Relaxed structures from a DFT study of the As vacancy at the perfect screw dislocation in GaAs (F-43m)

They can include metastable forms and reference structures, such as a clean host or a free molecule. Learned potentials proposed many of the starting structures, and made any amorphous part.

The defect in the dipole's cell (As287Ga288, charge +1), relaxed in r2SCAN:
575
Lattice="21.2493 -19.6576 2.0034 20.655 19.6576 -2.0062 0 0 16.0337" pbc="T T T"
Ga 30.113 10.235 -0.986
As 27.791 9.443 -0.771
Ga 13.837 6.892 -0.68
As 13.84 9.349 -0.748
As 25.482 6.183 -0.59
Ga 16.154 10.184 -0.596
Ga 23.126 10.261 -0.578
As 16.148 12.641 -0.552
Ga 25.43 13.553 -0.599
As 18.513 6.13 -0.511
Ga 20.823 6.97 -0.501
As 20.81 9.425 -0.535
As 23.112 12.718 -0.508
Ga 18.458 13.482 -0.467
Ga 18.543 3.678 -0.371
As 18.426 15.936 -0.31
Ga 20.728 16.787 -0.287
Ga 33.428 0.347 0.02
Ga 40.689 0.404 0.037
As 20.633 19.236 -0.022
Ga 5.777 0.479 0.115
As 25.743 -3.629 0.381
Ga 14.125 -2.95 0.378
As 5.682 2.92 0.386
Ga 35.98 3.627 0.433
Ga 28.052 -2.751 0.475
As 33.653 2.796 0.594
Ga 8 3.69 0.621
As 11.855 -3.878 0.691
As 8.007 6.157 0.734
Ga 11.814 -6.293 0.767
As 30.403 -6.952 0.851
Ga 31.305 6.947 0.873
As 10.334 9.396 0.987
As 31.294 9.405 0.967
As 9.462 -6.968 1.112
Ga 28.994 3.644 1.108
As 28.995 6.117 1.135
Ga 10.328 6.932 1.063
Ga 32.711 -6.156 1.201
Ga 12.662 10.174 1.208
As 32.686 -3.627 1.326
As 12.727 2.786 1.327
Ga 26.623 10.27 1.269
As 15.016 6.097 1.371
Ga 24.308 6.995 1.421
As 17.321 9.385 1.425
As 24.301 9.451 1.407
As 26.618 12.733 1.355
Ga 14.978 13.464 1.437
Ga 7.035 -2.769 1.528
As 26.685 2.899 1.512
Ga 15.03 3.638 1.515
As 21.995 6.16 1.508
Ga 17.331 6.929 1.469
Ga 19.635 10.223 1.471
As 19.618 12.678 1.531
Ga 21.93 13.517 1.522
As 4.733 -3.644 1.586
Ga 35.032 -2.874 1.608
Ga 22.02 3.706 1.636
As 10.71 -0.565 1.659
As 19.718 2.857 1.667
As 21.887 15.97 1.689
Ga 26.837 0.46 1.773
As 24.511 -0.386 1.938
As 34.809 -0.432 1.947
Ga 12.946 0.371 1.915
As 17.516 -0.446 2.016
Ga 2.263 0.436 2.01
Ga 19.811 0.41 1.955
Ga 37.171 0.392 2.031
As 6.946 -0.335 2.099
As 19.992 -16.804 2.296
Ga 22.3 -15.955 2.309
As 22.224 -3.677 2.283
Ga 17.575 -2.897 2.269
Ga 24.53 -2.827 2.316
As 22.28 -13.5 2.444
As 19.935 -6.977 2.438
Ga 22.247 -6.134 2.443
As 15.274 -3.746 2.399
As 37.159 2.831 2.391
Ga 4.527 3.726 2.408
Ga 17.63 -12.733 2.49
Ga 24.593 -12.665 2.517
As 17.626 -10.275 2.539
As 24.593 -10.204 2.547
Ga 19.941 -9.435 2.49
Ga 15.283 -6.2 2.534
As 15.31 -13.567 2.587
As 26.912 -6.907 2.611
As 29.248 -3.631 2.631
Ga 10.61 -2.912 2.609
Ga 26.905 -9.367 2.682
As 9.173 3.01 2.723
Ga 32.534 3.654 2.711
Ga 12.97 -9.474 2.751
As 12.971 -7.025 2.767
Ga 29.24 -6.111 2.802
As 32.478 6.112 2.824
Ga 30.116 10.242 3.02
Ga 9.067 0.604 3.07
As 11.522 6.106 3.136
As 33.916 -7.024 3.205
Ga 8.289 -6.1 3.181
As 30.158 2.998 3.165
Ga 11.523 3.638 3.228
Ga 27.81 6.95 3.191
As 27.799 9.42 3.225
Ga 13.839 6.921 3.333
As 13.827 9.387 3.268
As 8.311 -3.629 3.361
Ga 31.514 -2.943 3.407
As 25.484 6.171 3.409
Ga 16.148 10.198 3.412
Ga 23.121 10.254 3.427
Ga 25.424 13.545 3.399
Ga 25.497 3.721 3.527
As 18.504 6.119 3.496
Ga 20.817 6.961 3.505
As 20.806 9.417 3.472
As 16.133 12.657 3.457
As 23.109 12.709 3.497
Ga 18.447 13.492 3.544
As 36.205 -3.736 3.588
As 16.22 2.816 3.577
Ga 18.531 3.663 3.635
Ga 38.511 -2.893 3.714
Ga 3.535 -2.835 3.652
As 23.196 2.886 3.653
As 18.407 15.947 3.706
Ga 20.712 16.794 3.729
Ga 23.298 0.439 3.906
Ga 29.871 0.744 3.863
As 3.369 -0.396 3.998
As 21.004 -0.418 3.964
As 27.789 -0.4 3.967
As 38.423 -0.443 3.969
Ga 16.271 0.376 3.958
Ga 40.725 0.405 4.014
As 20.61 19.242 4.012
As 13.942 -0.479 4.064
Ga 5.64 0.436 4.08
Ga 33.928 0.41 4.125
As 23.471 -16.773 4.289
Ga 18.822 -15.992 4.333
As 18.746 -3.719 4.285
Ga 21.046 -2.866 4.251
Ga 18.768 -6.174 4.435
As 25.689 -3.649 4.401
Ga 14.079 -2.923 4.384
As 5.703 2.904 4.396
As 18.8 -13.536 4.473
As 25.758 -13.477 4.528
Ga 21.114 -12.696 4.457
As 21.105 -10.239 4.497
Ga 23.419 -9.403 4.535
As 16.458 -7.014 4.523
As 23.41 -6.944 4.476
Ga 28.008 -2.851 4.526
As 31.727 -0.614 4.503
Ga 35.998 3.652 4.462
Ga 14.152 -12.752 4.637
Ga 16.462 -9.469 4.559
Ga 25.722 -6.111 4.571
As 33.687 2.815 4.645
Ga 28.072 -12.662 4.7
As 14.148 -10.302 4.706
As 28.073 -10.208 4.708
As 11.744 -3.66 4.675
Ga 7.993 3.828 4.681
Ga 11.759 -6.146 4.766
As 7.985 6.25 4.758
Ga 30.399 -9.437 4.94
As 30.41 -6.979 4.863
Ga 31.298 6.947 4.891
As 10.337 9.406 4.997
As 31.291 9.405 4.972
As 9.452 -6.951 5.126
Ga 10.332 6.947 5.071
Ga 32.758 -6.306 5.209
As 28.969 6.172 5.193
As 32.803 -3.886 5.306
Ga 28.928 3.726 5.302
Ga 12.66 10.185 5.257
Ga 26.614 10.266 5.26
As 12.723 2.736 5.366
As 15.012 6.079 5.375
Ga 24.305 6.987 5.428
As 17.319 9.383 5.43
As 24.297 9.443 5.409
As 26.604 12.724 5.356
Ga 7.052 -2.811 5.502
Ga 15.031 3.612 5.531
As 21.993 6.155 5.512
Ga 17.328 6.922 5.478
Ga 19.635 10.222 5.478
As 19.62 12.68 5.536
Ga 14.972 13.453 5.467
Ga 21.934 13.521 5.527
As 4.737 -3.659 5.587
Ga 35.073 -2.942 5.621
As 26.626 2.916 5.561
Ga 22.018 3.702 5.644
Ga 9.031 0.551 5.678
As 19.716 2.854 5.668
As 21.894 15.977 5.693
Ga 19.803 0.405 5.919
Ga 26.624 0.484 5.923
As 17.516 -0.455 5.956
As 35.134 -0.497 6
As 6.819 -0.391 6.032
As 24.366 -0.396 5.989
Ga 12.857 0.33 6.13
Ga 2.256 0.435 6.059
Ga 37.378 0.385 6.055
As 19.999 -16.805 6.3
Ga 22.304 -15.961 6.313
As 22.196 -3.687 6.299
Ga 17.565 -2.903 6.261
Ga 24.494 -2.838 6.343
As 15.266 -3.755 6.378
As 37.195 2.821 6.396
Ga 4.524 3.724 6.391
As 22.283 -13.506 6.451
Ga 17.635 -12.725 6.502
Ga 24.595 -12.669 6.527
Ga 19.938 -9.436 6.502
As 19.925 -6.981 6.453
Ga 15.28 -6.208 6.528
Ga 22.234 -6.142 6.457
As 15.32 -13.553 6.61
As 17.625 -10.27 6.553
As 24.585 -10.215 6.555
As 26.893 -6.943 6.613
As 29.229 -3.688 6.63
Ga 12.964 -9.475 6.726
Ga 26.902 -9.401 6.685
As 12.962 -7.021 6.714
As 9.167 2.866 6.656
Ga 29.213 -6.146 6.798
Ga 10.609 -3.014 6.823
Ga 32.435 3.649 6.767
As 32.464 6.111 6.839
As 31.671 -0.645 7.024
Ga 30.111 10.239 7.031
As 10.699 -0.588 7.081
As 11.508 6.099 7.139
Ga 8.268 -6.109 7.198
Ga 31.567 -3.071 7.221
As 30.121 2.849 7.242
Ga 11.479 3.636 7.204
Ga 27.77 7.024 7.215
As 27.78 9.467 7.234
As 33.904 -7.017 7.284
Ga 13.838 6.891 7.34
As 13.84 9.348 7.275
As 8.27 -3.652 7.398
As 25.465 6.188 7.429
Ga 16.153 10.186 7.425
Ga 23.128 10.257 7.435
Ga 25.431 13.549 7.41
As 18.516 6.126 7.504
Ga 20.828 6.964 7.515
As 20.813 9.42 7.479
As 16.143 12.644 7.473
As 23.113 12.714 7.505
As 36.194 -3.753 7.639
As 16.249 2.82 7.595
Ga 18.549 3.673 7.647
Ga 25.468 3.74 7.578
Ga 18.453 13.483 7.554
Ga 38.495 -2.899 7.744
Ga 3.547 -2.827 7.655
As 23.169 2.891 7.676
As 18.413 15.938 7.718
Ga 20.716 16.788 7.737
As 27.755 -0.399 7.943
Ga 33.816 0.328 7.939
Ga 23.186 0.445 7.946
As 3.459 -0.384 8.019
As 20.91 -0.42 7.988
Ga 16.446 0.384 7.964
As 20.616 19.234 8.025
As 14.2 -0.5 8.053
As 38.42 -0.455 8.067
Ga 40.707 0.401 8.068
Ga 5.769 0.478 8.136
As 23.465 -16.771 8.303
Ga 18.838 -15.983 8.343
As 18.717 -3.719 8.295
Ga 21.015 -2.868 8.263
Ga 29.957 0.559 8.289
Ga 18.751 -6.174 8.446
As 25.676 -3.668 8.402
Ga 14.128 -2.95 8.394
As 5.68 2.919 8.405
Ga 35.978 3.621 8.448
As 18.809 -13.532 8.481
As 25.76 -13.478 8.541
Ga 21.119 -12.696 8.464
As 21.106 -10.242 8.505
Ga 23.418 -9.408 8.544
As 16.44 -7.01 8.535
As 23.404 -6.953 8.485
Ga 27.975 -2.817 8.486
Ga 16.449 -9.466 8.571
Ga 25.715 -6.122 8.574
As 33.669 2.747 8.611
Ga 7.999 3.688 8.639
Ga 14.136 -12.737 8.65
Ga 28.068 -12.642 8.745
As 14.126 -10.276 8.715
As 28.072 -10.192 8.734
As 11.857 -3.877 8.706
Ga 11.815 -6.292 8.784
As 8.006 6.156 8.752
As 30.399 -6.965 8.868
Ga 31.292 6.966 8.902
Ga 30.405 -9.428 8.954
As 10.335 9.393 9.003
As 31.296 9.421 8.985
As 9.462 -6.965 9.127
Ga 10.328 6.93 9.081
Ga 32.699 -6.153 9.238
Ga 28.948 3.832 9.222
As 28.947 6.253 9.184
Ga 12.662 10.171 9.235
As 12.73 2.785 9.345
Ga 26.618 10.281 9.288
As 32.672 -3.671 9.371
As 15.02 6.094 9.388
As 17.325 9.382 9.442
As 24.3 9.455 9.425
As 26.618 12.741 9.369
Ga 7.035 -2.77 9.542
Ga 15.035 3.635 9.533
As 21.996 6.159 9.531
Ga 17.336 6.925 9.487
Ga 24.307 7 9.451
Ga 19.639 10.219 9.488
As 19.621 12.675 9.547
Ga 14.972 13.466 9.467
Ga 21.933 13.514 9.537
As 4.734 -3.647 9.599
Ga 35.002 -2.914 9.635
As 26.662 2.913 9.554
As 10.715 -0.564 9.674
As 19.719 2.855 9.693
Ga 22.02 3.705 9.674
As 21.887 15.967 9.705
Ga 12.953 0.371 9.932
Ga 26.579 0.451 9.885
As 34.83 -0.483 10.02
As 17.515 -0.447 10.045
As 24.325 -0.395 9.985
Ga 2.25 0.433 10.042
Ga 19.808 0.41 9.999
As 6.947 -0.335 10.115
Ga 37.163 0.372 10.075
As 20 -16.805 10.316
Ga 22.304 -15.955 10.329
As 22.185 -3.692 10.301
Ga 17.575 -2.898 10.292
Ga 24.477 -2.833 10.334
As 15.274 -3.745 10.418
As 37.158 2.819 10.405
Ga 4.525 3.726 10.427
As 22.281 -13.501 10.462
Ga 17.628 -12.737 10.507
Ga 24.592 -12.667 10.535
Ga 19.934 -9.442 10.508
As 19.921 -6.986 10.457
Ga 22.229 -6.145 10.462
As 15.312 -13.575 10.603
As 17.621 -10.28 10.557
As 24.589 -10.208 10.564
As 26.902 -6.914 10.622
Ga 15.284 -6.198 10.553
As 29.24 -3.637 10.6
Ga 10.614 -2.91 10.626
Ga 26.901 -9.371 10.697
As 9.174 3.01 10.74
Ga 32.479 3.653 10.734
Ga 12.97 -9.467 10.769
As 12.973 -7.019 10.785
Ga 29.226 -6.106 10.8
Ga 30.054 0.592 10.823
As 32.485 6.116 10.831
Ga 30.117 10.26 11.04
Ga 9.07 0.604 11.084
As 33.916 -7.03 11.227
Ga 8.291 -6.095 11.196
As 30.134 3.005 11.152
Ga 11.524 3.637 11.245
As 11.524 6.105 11.153
Ga 27.79 7.015 11.248
As 13.832 9.38 11.286
As 27.791 9.467 11.261
As 8.314 -3.626 11.375
Ga 31.479 -2.801 11.381
As 25.481 6.186 11.444
Ga 13.842 6.916 11.351
Ga 16.152 10.194 11.43
Ga 23.124 10.255 11.448
Ga 25.428 13.543 11.42
As 18.507 6.118 11.515
Ga 20.819 6.962 11.527
As 20.809 9.417 11.49
As 16.139 12.652 11.475
As 23.112 12.709 11.514
As 36.183 -3.735 11.629
As 16.223 2.815 11.598
Ga 25.508 3.73 11.56
Ga 18.452 13.49 11.561
Ga 38.486 -2.894 11.742
Ga 3.536 -2.84 11.668
As 23.205 2.893 11.694
Ga 18.533 3.662 11.66
As 18.407 15.945 11.72
Ga 20.712 16.791 11.745
As 27.907 -0.299 11.835
As 3.372 -0.4 12.018
As 21.001 -0.412 12.027
As 38.354 -0.449 12.045
Ga 16.274 0.377 11.986
Ga 23.291 0.448 12.004
As 20.606 19.239 12.03
As 13.945 -0.477 12.085
Ga 5.642 0.435 12.097
Ga 40.673 0.399 12.062
Ga 33.702 0.322 12.162
As 23.469 -16.774 12.312
Ga 18.816 -15.997 12.347
As 18.747 -3.717 12.31
Ga 21.046 -2.862 12.284
As 25.671 -3.64 12.402
Ga 14.083 -2.921 12.404
Ga 27.942 -2.724 12.376
As 31.439 -0.533 12.441
As 5.704 2.904 12.414
As 18.799 -13.54 12.49
As 25.757 -13.477 12.547
Ga 21.112 -12.697 12.475
As 21.105 -10.239 12.514
As 16.46 -7.012 12.543
As 23.411 -6.941 12.491
Ga 18.768 -6.171 12.457
Ga 35.973 3.636 12.463
Ga 16.464 -9.466 12.578
Ga 23.419 -9.4 12.551
Ga 25.723 -6.099 12.577
As 33.673 2.785 12.634
Ga 14.152 -12.747 12.65
Ga 28.072 -12.661 12.717
As 14.152 -10.298 12.722
As 28.075 -10.205 12.723
As 11.747 -3.654 12.693
Ga 7.994 3.828 12.698
Ga 11.763 -6.138 12.785
As 7.986 6.252 12.775
As 30.411 -6.971 12.865
Ga 31.302 6.965 12.893
Ga 30.401 -9.431 12.953
As 10.337 9.412 13.011
As 31.297 9.419 12.984
As 9.454 -6.937 13.144
Ga 10.333 6.95 13.086
Ga 32.753 -6.28 13.217
Ga 28.997 3.721 13.232
As 28.986 6.177 13.202
As 32.784 -3.834 13.262
Ga 12.661 10.186 13.268
Ga 26.614 10.276 13.301
As 12.721 2.736 13.383
As 15.013 6.077 13.393
As 17.322 9.381 13.446
As 24.297 9.45 13.435
As 26.604 12.731 13.386
Ga 7.056 -2.811 13.517
Ga 15.029 3.611 13.549
As 21.994 6.161 13.538
Ga 17.328 6.921 13.495
Ga 24.305 6.996 13.453
Ga 19.637 10.221 13.494
Ga 14.978 13.457 13.48
Ga 21.939 13.52 13.544
As 4.742 -3.661 13.603
As 26.698 2.915 13.568
As 19.626 12.678 13.55
Ga 35.042 -2.91 13.66
Ga 9.034 0.552 13.691
As 19.72 2.857 13.695
Ga 22.022 3.708 13.67
As 21.902 15.976 13.705
Ga 26.897 0.475 13.919
As 17.52 -0.451 13.99
As 6.824 -0.392 14.046
As 24.548 -0.358 14.025
Ga 19.807 0.409 13.968
As 34.894 -0.488 14.108
Ga 12.853 0.33 14.148
Ga 2.255 0.435 14.075
Ga 37.199 0.367 14.119
As 19.986 -16.808 14.321
Ga 22.295 -15.964 14.333
As 22.229 -3.668 14.321
Ga 17.57 -2.899 14.286
As 15.27 -3.751 14.399
Ga 24.531 -2.8 14.364
As 37.161 2.816 14.413
Ga 4.524 3.725 14.407
As 22.282 -13.506 14.469
Ga 17.631 -12.728 14.517
Ga 24.595 -12.665 14.545
Ga 19.942 -9.43 14.519
As 19.938 -6.972 14.471
Ga 15.285 -6.203 14.547
Ga 22.25 -6.126 14.475
As 15.318 -13.562 14.619
As 17.629 -10.27 14.57
As 24.59 -10.207 14.571
As 26.903 -6.926 14.623
As 29.18 -3.655 14.587
Ga 12.97 -9.466 14.74
Ga 26.91 -9.391 14.699
As 12.966 -7.014 14.731
As 9.168 2.866 14.671
Ga 32.489 3.703 14.722
Ga 29.229 -6.139 14.804
Ga 10.609 -3.013 14.841
As 32.486 6.148 14.838
As 10.696 -0.588 15.099
As 30.239 2.759 15.097
Ga 8.269 -6.106 15.22
Ga 31.505 -3.302 15.205
Ga 30.85 0.276 15.184
Ga 11.478 3.637 15.22
As 11.507 6.101 15.154
Ga 27.8 6.99 15.233
As 33.909 -7.01 15.282
As 8.27 -3.65 15.417
Ga 25.498 3.731 15.549
As 36.194 -3.747 15.649
As 16.245 2.822 15.612
Ga 3.553 -2.828 15.669
As 23.197 2.889 15.689
Ga 38.496 -2.899 15.757
As 28.285 -0.341 15.931
As 3.47 -0.385 16.027
As 20.983 -0.407 16.009
Ga 16.434 0.386 15.983
Ga 23.293 0.44 15.957
As 14.191 -0.5 16.071
As 38.392 -0.454 16.062
As 23.464 -16.771 16.32
As 18.738 -3.708 16.313
Ga 21.041 -2.856 16.282
Ga 18.816 -15.993 16.359
As 18.802 -13.537 16.497
Ga 21.115 -12.695 16.48
As 21.114 -10.236 16.521
As 23.431 -6.933 16.5
Ga 18.763 -6.163 16.462
As 25.761 -13.475 16.557
Ga 16.459 -9.455 16.586
Ga 23.428 -9.394 16.561
As 16.451 -7 16.551
Ga 25.748 -6.093 16.59
Ga 14.154 -12.719 16.658
As 14.137 -10.263 16.729
Ga 28.07 -12.638 16.761
As 28.076 -10.185 16.75
Ga 30.41 -9.424 16.969
